trigonal As1 I1 Rh1 (P3m1) by DFT-LDA → mean density of states in a window of roughly ±0.2 eV centred on EF 0.498 states/eV per atom, average electron speed at the Fermi level 4.963 10⁵ m/s
monoclinic ordered Ta0.5Nb0.5W (C2/c), (0 0 1) surface, 4.6 Å slab by DFT (PBE) → mean density of states in a window of roughly ±0.2 eV centred on EF 1.310 states/eV per atom
tetragonal Co1 Fe1 O2 (P4/mmm), (1 1 0) surface, 4.2 Å slab by DFT (PBEsol) (remark: not the ground state; doubtful) → mean density of states in a window of roughly ±0.2 eV centred on EF 0.699 states/eV per atom
alpha-MoSi2, (1 1 0) surface, 9.1 Å slab by AM05 → mean density of states in a window of roughly ±0.2 eV centred on EF 0.556 states/eV per atom
monoclinic Cu3 Ni1 (C2/m) by DFT-LDA → mean density of states in a window of roughly ±0.2 eV centred on EF 0.506 states/eV per atom, average electron speed at the Fermi level 5.156 10⁵ m/s
WIrO4 (Cmmm), (010) surface, 6.7 Å film by DFT (PBEsol) → mean density of states in a window of roughly ±0.2 eV centred on EF 0.812 states/eV per atom
MoTe2 (P21/m), sheet, 3 layers by PBE+D3(BJ) → mean density of states in a window of roughly ±0.2 eV centred on EF 0.318 states/eV per atom
AgCuIn4 (Cmme), (110) surface, 7.0 Å film by optB88-vdW (remark: doubtful) → mean density of states in a window of roughly ±0.2 eV centred on EF 0.399 states/eV per atom
monoclinic Co2 Fe2 Ni1 (C2/m), (0 0 1) surface, 5.5 Å slab by vdW-DF-C09 → mean density of states in a window of roughly ±0.2 eV centred on EF 1.432 states/eV per atom, spin polarization P close to the Fermi level -76.00 %, largest single-site spin moment (m_max) 2.990 Bohr magnetons
HfZr2Se5Te (Cm) by PBE+rVV10L (remark: doubtful: the average over energy may be far from the value at the Fermi level itself, and can even change the other way) → mean density of states in a window of roughly ±0.2 eV centred on EF 0.152 states/eV per atom
rock-salt YBi (Fm-3m), (0 0 1) surface, 9.4 Å slab by WC → mean density of states in a window of roughly ±0.2 eV centred on EF 0.146 states/eV per atom
Cd1 Pb1 Pt1, (110) surface slab, thickness ~9 Å, Hg replacing the outermost Cd atoms by DFT (PBEsol) (remark: doubtful) → mean density of states in a window of roughly ±0.2 eV centred on EF 0.490 states/eV per atom